Calculated properties

With r²SCAN, we obtain for Br6 Rb2 Re1 (Fm-3m) (remark: not the ground state) a G_Hill of 7.63 GPa, an aggregate Young's modulus Y (VRH) of 19.36 GPa, a c11 of 21.25 GPa, a c12 of 10.26 GPa, a c44 of 9.51 GPa and a largest atomic spin magnetic moment of 2.299 μ_B.